Simulation summary

calcium magnesium germanide (CaMgGe) (space group P31m), neutral Ge-site vacancy (next to 3 Ca and 6 Mg), 27-atom cell, from the pure elements
functional: BLYP
remark: doubtful: it includes the strain energy of another functional's geometry
formation energy: 2.69 eV

BiGaSnTe (space group R3m)
functional: LDA
remark: without LO-TO splitting
highest Γ-point phonon frequency: 239 cm⁻¹

Sc-Pd-Cu compound Sc2PdCu (space group P4/mmm)
functional: BEEF-vdW
density of states N(E) averaged over approximately E_F ± 0.4 eV: 0.830 states/eV per atom

Hf8C4N3 (space group C2/m), Ti substituting for Hf (next to 4 C and 1 N), 1 in 16
functional: PBEsol
ΔE_sub: 0.19 eV

Pb8S4TeSe3, sheet
functional: PBEsol
orientationally averaged effective hole mass (harmonic average): 0.185 mₑ
mixing enthalpy ΔH_mix with respect to Pb2SSe and Pb2STe in the same 2D structure: 0.395 meV/atom

V-Ru-Ga compound VRuGa (space group I4mm)
functional: PBEsol
density of states N(E) averaged over approximately E_F ± 0.2 eV: 0.509 states/eV per atom
average v_F: 3.282 10⁵ m/s
VRH shear modulus G: 97.20 GPa
isotropic Young's modulus in the Voigt–Reuss–Hill (VRH) scheme: 253.3 GPa
elastic constant C11: 329.3 GPa
elastic constant C12: 149.8 GPa

La-Zr-Cu compound LaZrCu (space group Cmcm), (001)-oriented surface, 4.9 Å film
functional: HSE06
remark: doubtful: it includes the strain energy of another functional's geometry
surface formation energy: 1.12 J/m2

Ta-Nb-W-Mo compound TaNb2W2Mo (space group Amm2)
functional: r²SCAN+SOC
cell volume per atom: 16.8 Å3/atom

Ta3Cr (space group P4/mmm), (110) surface, 4.5 Å film
functional: MS0
work function φ: 4.51 eV

rubidium palladium silver fluoride (Rb2PdAgF6) (space group I4/mmm), neutral F-site vacancy (site 1 of 2), 30-atom cell, from the pure elements
functional: r2SCAN
remark: doubtful: it includes the strain energy of another functional's geometry
formation energy: 2.90 eV

yttrium nickel boride (Y2Ni6B), (111) surface slab, about 9 Å thick (on the ordered crystal's own axes), with Er for the outermost Y
functional: HSE06
net magnetic moment μ: 0.36 μ_B/atom

La-Rh-In compound La3Rh2In3 (space group P31m)
functional: r2SCAN
lattice parameter a: 7.708 Å
c-axis lattice parameter: 3.993 Å